First-principles data

r2SCAN gives Mo6C5 (C2/m, no. 12) a Mo–neighbour distance averaged over the 5 closest atoms of 2.156 Å.